PET-OMat-S (machine-learned potential) gives Ta2NbVN4 (Pmm2) a bulk modulus of 329 GPa.